First-principles data

Formula  Symmetry  System  Theory  Remark  Result
Bi1 Ga2 O8 Sb1  Cmmm  V_Bi (q = 0), 48-atom cell  DFT-r2SCAN  -  calculated HOMO-LUMO gap 0.000 eV
Al2 Co1 Rh1  Fm-3m  -  DFT-PBEsol  -  electronic density of states near the Fermi level (within about 0.4 eV) 0.414 states/eV per atom
Ta5Nb2  I4/mmm  -  SevenNet-l3i5 (machine-learned potential)  -  mean atomic volume 18.3 Å3/atom
ordered In0.5Al0.5As0.25Sb0.75  P1  -  DFT-HSE06  -  calculated widest gap in the density of states around E_F 0.754 eV; calculated HOMO-LUMO gap 0.754 eV
Al5P3Sb2  Imm2  (100) surface, 6.1 Å film  HISS  -  valence band maximum below the vacuum level 5.88 eV
In4 Sc1 Y3 (110)  P4/mmm  7.7 Å film  DFT-r2SCAN  -  work function Φ 3.79 eV
digallium pentatelluride  I4/m  Rh_Ga, 1 in 8  DFT-r2SCAN  -  substitutional energy 1.43 eV
Al6 Co6 Nb2 Ta1 W1  I4mm  -  PET-OMat-S (machine-learned potential)  -  mean atomic volume 13.9 Å3/atom
As1 In6 P4 Sb1  C222  -  mTASK  -  directionally averaged hole effective mass (harmonic mean) 0.161 m₀
1T-titanium ditelluride  -  -  LDA (VWN)  -  electronic density of states near the Fermi level (within about 0.4 eV) 0.566 states/eV per atom
ordered SnS0.75Se0.5Te0.75  Cm  Fe_Sn (next to 3 S, 2 Se and 1 Te), 1 in 8  DFT-r2SCAN  -  substitutional energy 0.53 eV
MnAu4Ag  P4/mmm  Mo substituting for Mn, 1 in 4  MACE-MPA-0 (machine-learned potential)  not the ground state  substitutional energy 1.85 eV
Ge1 Mn2 Si1 Sr1  Cmcm  -  DFT-r2SCAN  -  Poisson's ratio (Hill) 0.184; aggregate compressional wave velocity V_P 5.185 km s⁻¹; polycrystalline transverse sound velocity 3.226 km s⁻¹; Θ_D (elastic) 388.6 K
Sc2Se2Te  Immm  -  DFT-HSE06  -  cell parameter a 3.971 Å; b-axis lattice constant 5.366 Å; c 12.67 Å
As2 Hg1 (11-20)  P-3m1  7.4 Å film  DFT-PBEsol  -  CBM depth below vacuum 4.03 eV
La1 Sc1 Zn2 (110)  P4/mmm  4.9 Å film  HSE12s  -  electronic density of states near the Fermi level (within about 0.2 eV) 1.063 states/eV per atom